| compound | symmetry | method | remark | result |
|---|---|---|---|---|
| FeMnVGe | F-43m, cubic | r2SCAN | - | net moment 1.01 μB/atom |
| FeMnSiO4 | Cmc2_1, orthorhombic | HSE06 | - | largest atomic moment 4.21 μB; magnetisation 0.00 T; lead of parallel spins over the best other order -15 meV per magnetic atom |
| Hf3B4O12 | I432, cubic | r2SCAN | - | net moment 0.00 μB/atom |
| IrBaP | P2_13, cubic | r2SCAN | - | bulk modulus 101 GPa |
| BeCs2B2O5 | Imm2, orthorhombic | HSE06 | - | theoretical band gap 5.13 eV |
| V2O3F4 | C2/c, monoclinic | r²SCAN+U | - | net moment 0.00 μB/atom |
| LiNbO3-type ScFeO3 | - | PBE | - | net moment 0.00 μB/atom |
| Li7N2F | Cmmm, orthorhombic | r²SCANh | - | energy of formation -0.83 eV/atom |
| EuPd2Cd2 | I4/mmm | r2SCAN | - | energy of formation -0.52 eV/atom |
| Li7U2N6 | Cmmm | r2SCAN | - | volume 13.7 Å³/atom |
| BiPmO3 | C2, monoclinic | r2SCAN | 4f levels left out | theoretical least direct gap 2.34 eV |
| CdPt4Mg3 | P4/mmm, tetragonal | r2SCAN | - | volume 15.9 Å³/atom |